Calculated properties

transition-state theory on r2SCAN+rVV10 predicts that the reaction N-H* + butanal → N-(butanal·H)* on β-phase Si3N4(0001) covered by 6.0 OH and 6.0 NH per nm² (in-plane cell area 1.50 nm², pressure of the gas 10 Pa) (remark: this method missed its lab check on sticking probabilities; a lower path may exist; the product can fall back, so it assumes a further step that takes 1 s; the slab has a lower form; with estimated vibrations) has a log10 of the net rate per site in s⁻¹ at 150 °C, ignoring competing reactions of -25.7, a log10 of the net rate per site in s⁻¹ at 250 °C, ignoring competing reactions of -23.6, a log10 of the net rate per site in s⁻¹ at 350 °C, ignoring competing reactions of -22.1 and a log10 of the net rate per site in s⁻¹ at 450 °C, ignoring competing reactions of -21.0.
transition-state theory on optB88-vdW//r2SCAN+rVV10 predicts that the reaction O-[C4H12NSi]* + HfCpCl3 → O-Hf(C5H5)Cl2* + [C4H12NSi]Cl (HfCpCl3 = trichloro(cyclopentadienyl)hafnium) at a full inhibitor layer of bis(dimethylamino)dimethylsilane (bound by SiMe2(NMe2)2 + H* → SiC4H12N* + C2H7N; 2.1 per nm²), less one molecule per cell, on amorphous SiO2 with 4.1×10¹⁴ OH/cm² (in-plane cell area 1.45 nm², pressure of the gas 10 Pa) (remark: not checked against measurements; one patch of a glass that a learned potential made; the reference layer relaxed to a lower form; the slab has a lower form; with estimated vibrations) has a log10 of the net rate per site in s⁻¹ at 150 °C, ignoring competing reactions of -11.7, a log10 of the net rate per site in s⁻¹ at 250 °C, ignoring competing reactions of -9.7 and a log10 of the net rate per site in s⁻¹ at 350 °C, ignoring competing reactions of -8.4.